Calculated properties

amorphous-phase Hf$_{2}$Si$_{2}$O$_{5}$N$_{2}$, reaction Hf-O + H2O → Hf-OH + H-O of one molecule with one Hf-O bond, at one 2.02 Å bond picked for a low transition state, with the attacked Hf bonded to 3 O and 2 N, and the leaving O to 3 Hf at angles of 122° and 133° to the bond, in the product; r2SCAN+rVV10 (remark: a learned potential made the glass; other bonds change too; the attacked bond doesn't fully break); Bader charge on Hf at the site of attack 2.60 e; net Bader charge on the departing O -1.34 e; q$_{Bader}$(O of the molecule) -1.32 e; q$_{Bader}$(transferred H) 0.67 e
amorphous-phase HfSiO$_{4}$, reaction Hf-O + NH3 → Hf-NH2 + H-O of one molecule with one Hf-O bond, reactant complex, one representative bond of original length 2.16 Å between the attacked Hf (bound to 7 O) and the leaving O (bound to 3 Hf, at 90° and 147° to the bond); r2SCAN+rVV10 (remark: a learned potential made the glass; other bonds change too); Bader charge on Hf at the site of attack 2.64 e; net Bader charge on the departing O -1.31 e; q$_{Bader}$(N of the molecule) -1.31 e; q$_{Bader}$(transferred H) 0.48 e